Simulation summary

r2SCAN run on Mo4NiGaS8 [F-43m], on the lattice of Cr4NiGaS8 finished: Poisson's ratio (Hill) = 0.351, longitudinal acoustic velocity (polycrystalline average) = 5.951 km/s, shear sound speed (polycrystalline) = 2.852 km/s, θD from the mean sound velocity = 368.4 K
optPBE-vdW run on GaSb [Pa-3] finished: Poisson's ratio (Hill) = 0.244, empirical-model Hv = 3.866 GPa, longitudinal acoustic velocity (polycrystalline average) = 3.647 km/s, shear sound speed (polycrystalline) = 2.123 km/s, θD from the mean sound velocity = 230.9 K [observed: GaSb (F-43m): microindentation hardness 4.48 GPa, longitudinal speed of sound 4.26 km/s (298 K), transverse speed of sound 2.52 km/s, Debye temperature 265 K; GaSb (sphalerite, F-43m): Poisson's ratio 0.3]
r2SCAN run on HfPd7 [Fm-3m], at 3 GPa finished: Poisson's ratio (Hill) = 0.351, longitudinal acoustic velocity (polycrystalline average) = 4.844 km/s, shear sound speed (polycrystalline) = 2.324 km/s, θD from the mean sound velocity = 314.3 K
HSE06 run on TiMnIrGe [F-43m] finished: Poisson's ratio (Hill) = 0.262, longitudinal acoustic velocity (polycrystalline average) = 6.087 km/s, shear sound speed (polycrystalline) = 3.456 km/s, θD from the mean sound velocity = 483.8 K
PBEsol run on La3RuPb [Pm-3m] finished: Poisson's ratio (Hill) = 0.295, longitudinal acoustic velocity (polycrystalline average) = 3.475 km/s, shear sound speed (polycrystalline) = 1.873 km/s, θD from the mean sound velocity = 197.6 K
PBEsol run on rock-salt InN finished: Poisson's ratio (Hill) = 0.255, longitudinal acoustic velocity (polycrystalline average) = 6.123 km/s, shear sound speed (polycrystalline) = 3.510 km/s, θD from the mean sound velocity = 499.3 K [observed: InN (P63mc): Debye temperature 660 K (calorimetric, fit over narrow temperature range, heat capacity Debye fit)]
r2SCAN run on BaAlO3 [Pm-3m], on the lattice of BaInO3 finished: Poisson's ratio (Hill) = 0.245, longitudinal acoustic velocity (polycrystalline average) = 4.324 km/s, shear sound speed (polycrystalline) = 2.511 km/s, θD from the mean sound velocity = 335.9 K
PBEsol run on GaSeO [P1] finished: Poisson's ratio (Hill) = 0.361, longitudinal acoustic velocity (polycrystalline average) = 3.973 km/s, shear sound speed (polycrystalline) = 1.854 km/s, θD from the mean sound velocity = 243.5 K